DFT results

At the DFT (r2SCAN) level, the chlorine–yttrium complex (Cl<sub>O</sub>–Y<sub>Al</sub>) in α-alumina (R-3c) (q = +1) shows an O Bader charge (one atom, 2.1 Å from the defect center) of -1.59 e, a 2-atom average of the O net atomic charge (Bader) at 2.2 Å from the defect center of -1.60 e, an O Bader charge (one atom, 2.3 Å from the defect center) of -1.63 e, a 2-atom average of the Al net atomic charge (Bader) at 2.5 Å from the defect center of 2.50 e, an O Bader charge (one atom, 2.7 Å from the defect center) of -1.67 e and an O Bader charge (one atom, 3.1 Å from the defect center) of -1.58 e.
At the DFT (r2SCAN) level, the magnesium–titanium complex (Mg<sub>Hf</sub>–Ti<sub>Hf</sub>) in ordered Hf<sub>0.5</sub>Zr<sub>0.5</sub>O<sub>2</sub> (Pc) (polar orthorhombic, layer-by-layer Hf/Zr ordering on (001), defect charge 0) shows an O Bader charge (one atom, 3.0 Å from the defect center) of -1.35 e, an O Bader charge (one atom, 3.1 Å from the defect center) of -1.31 e, a Bader charge on a single O atom at 3.2 Å from the defect centre, the lower of 2 distinct values there of -1.31 e, a net Bader charge of one oxygen atom located 3.2 Å from the center of the defect, for the higher-valued of 2 kinds of site there of -0.78 e, an O Bader charge (one atom, 3.6 Å from the defect center) of -1.23 e and an O Bader charge (one atom, 3.8 Å from the defect center) of -1.35 e.
At the r2SCAN on r2SCAN+rVV10 geometries level, an O atom (in C5HF6O2; bonded to C, and to 2 Hf of the surface) of reacted hexafluoroacetylacetone (enol) (split into C5HF6O2 (on Hf and O) and H (on O)) on clean monoclinic HfO<sub>2</sub>(001) slab (surface coverage 0.95 nm⁻²) (remark: the surface is metastable, as it has a lower form; other products may be lower) shows a Bader effective charge of oxygen in the ground state of -1.26 e, a QTAIM charge of O in the presence of the core hole, including the hole's charge of -0.74 e and a number of electrons gained by the adsorbate on core-hole formation from Bader analysis, which overestimates the charge transfer of 0.31.
According to DFT (r2SCAN), the lithium–nitrogen complex (Li<sub>Ga</sub>–N<sub>O</sub>) in β-gallium oxide (charge +3, on the O site with 3 Ga at 1.84 to 1.94 Å and the Ga site with 4 O at 1.84 to 1.87 Å, atom: O with 1 N at 1.24 Å, 1.2 Å from the defect) has a ground-state partial charge on oxygen from Bader analysis of -0.62 e.